With rigid-ion Morse (force field), we obtain for MgZnO2 [P3m1] (+1.6% uniaxial strain along [0001]) a V/N of 11.9 Å³ per atom.
With PBE, we obtain for trigonal lanthanum yttrium lutetium oxide (La2YLuO6) [P3m1, no. 156] (-0.5% uniaxial deformation along [0001]) (remark: doubtful) a directional harmonic mean hole mass ⟨1/mh*⟩⁻¹ of 1.221 m_0.
Calculations on monoclinic Sn3GeO8 [P2, no. 3] (+1% uniaxial deformation along [010]) with HSE06@PBE yield a computed minimum vertical band gap of 3.007 eV.
With PBE+D3(BJ), we obtain for MoSTe [P63mc] a computed electronic band gap of 0.37 eV.